According to LAK on r2SCAN geometries, a Zn atom (bonded to 4 O; 3.85 Å from the defect) at an O vacancy holding one H (charge -1; as H on metal; the missing O was bonded to 2 In and 2 Zn; nearest metals In at 2.0 Å, Zn at 2.0 Å, In at 2.5 Å, Zn at 2.8 Å and Ga at 3.6 Å) in amorphous InGaZnO₄ (a-InGaZnO₄) (remark: such values missed their lab check; a learned potential made the glass; it may ionize in a larger cell; metals trap two of the electrons, and in HSE06 such forms are almost never as stable as charge +1) has a ⁶⁷Zn C_Q of 30.6 MHz.